Simulation summary

With B3LYP-D4/C-PCM with 12 explicit outer waters, we obtain for aqueous [Ru(C2H7NO)2(H2O)2]³⁺ (octahedral, doublet, ligand bound by 2 alcohol OH and 2 amine N, protonated at coordinated alcohol O ×2; ligand, in any protonation state: ethanolamine) (remark: a structure keeps a stray imaginary mode) a mean bond length from Ru to the ligand's alcohol OH of 2.096 Å, an avg. d(Ru–N_amine) of 2.079 Å, an average Ru–O distance to the coordinated water molecules of 2.043 Å, a hydrogen-bond number NHB (donor: solute, acceptor: outer waters) of 8 and a number of hydrogen bonds accepted from outer-sphere water molecules of 2.